First-principles data

According to BEEF-vdW, C14 NbMn2 has a spin moment at the Nb site of 0.07 μ_B and a spin moment at the Mn site of 1.33 μ_B.
At the RPBE level, C14 Laves phase NbFe2 shows a spin moment at the Nb site of 0.15 μ_B and a spin moment at the Fe site of 1.83 μ_B.
At the vdW-DF3-opt2 level, A15 triniobium aluminide (Pm-3n, #223) shows a spin moment at the Nb site of 0.00 μ_B.